Simulation summary

AlMo5Nb6 [Immm]
functional: r2SCAN
mean Bader charge (Nb): 0.54 e
mean Bader charge (Mo): -0.64 e
mean Bader charge (Al): -0.02 e

NaLiTe [Pnma]
functional: r²SCAN+rVV10
mean Bader charge (Na): 0.84 e
mean Bader charge (Li): 0.87 e
mean Bader charge (Te): -1.71 e

NiB4 [Cm]
functional: r2SCAN
mean Bader charge (Ni): 0.32 e
mean Bader charge (B): -0.08 e

Cd2Au4Ca [I4/mmm]
functional: r2SCAN
mean Bader charge (Ca): 1.49 e
mean Bader charge (Au): -0.62 e
mean Bader charge (Cd): 0.50 e